DFT results

formula  symmetry  system  method  calculated band gap with spin-orbit coupling [eV]  calculated gap bowing [eV]
Ca0.1Ba0.9MoO4  I4_1/a  random substitutional alloy  HSE06  5.47  0.47